| Formula | Space group | Functional | Average DOS within approximately ±0.2 eV of the Fermi level [states/eV per atom] | Average v$_F$ [10⁵ m/s] |
|---|---|---|---|---|
| γ-TiAl | #123 | DFT-PBE | 0.896 | 3.696 |